Simulation summary

HSE06 ΔSCF on r2SCAN+rVV10 geometries gives an O atom (bonded to H and P; donating an H bond to O; O-P 1.53 Å) of intact adsorbed BuPO3H2 on OH-terminated anatase TiO2(001) (4.7 terminal OH nm⁻²) (coverage 0.78 per nm²) (remark: its lab check passed, but had no case like this; the real surface's full reconstruction is left out) an O 1s core-level binding energy (CLBE, from the surface's pre-adsorption vacuum level, aligned to one measured peak) of 537.94 eV and a XPS chemical shift of O 1s from the substrate component of 2.19 eV.
PBEsol ΔSCF on r2SCAN+rVV10 geometries predicts that a surface O atom (bonded to 2 Hf, and to Ge of the adsorbate; 0.1 Å above the adsorbate-free surface's top heavy atom) beside reacted GeCl4 (split into Cl3Ge (on Hf and O) and Cl (on Hf)) on clean m-HfO2(-111) (coverage 0.76 per nm²) (remark: its lab check passed, but had no case like this; other products may be lower) has an O 1s core-level binding energy (CLBE, from the surface's pre-adsorption vacuum level, aligned to one measured peak) of 536.87 eV and a XPS chemical shift of O 1s from the substrate component of 1.22 eV.